EuMgHF3 in Cmc21 by DFT-r2SCAN → density 4.89 g/cm³, energy above competing phases 58 meV/atom, cohesive energy 4.53 eV/atom
CsPb intermetallic in P42/n, #86 by DFT-r2SCAN → density 4.50 g/cm³, cohesive energy 1.97 eV/atom
AsCoO3ScSr2 in P4/nmm, #129 by DFT-r2SCAN → density 5.27 g/cm³, energy above competing phases -21 meV/atom, cohesive energy 5.52 eV/atom, states at Fermi level 0.13 per eV per atom
δ-TiH2 in Fm-3m by DFT-PBE → density 3.83 g/cm³, energy above competing phases -61 meV/atom, cohesive energy 3.77 eV/atom, states at Fermi level 0.70 per eV per atom; vs lab value: density 3.75 g/cm³ (fcc); TiH2 (phase not stated): cohesive energy 3.59 eV per atom